{"formula": "a-InGaZnO₄ model prepared by cooling at 270 K/ps", "case": "In atom (with a share of the trapped electrons; neighbours O at 2.11, 2.19, 2.23 and 2.33 Å; nearest metal Ga at 2.85 Å; 2.25 Å from the defect) at an O vacancy (charge 0; the missing O was bonded to 2 In, 1 Ga and 1 Zn; nearest metals Ga at 1.5 Å, Zn at 2.2 Å, In at 2.3 Å, In at 2.8 Å and Ga at 3.3 Å)", "xc": "HSE06 ΔSCF on r2SCAN geometries", "remark": "not checked against measurements; a learned potential made the glass", "In 3d binding energy relative to the average for indium in the defect-free film [eV]": -0.33}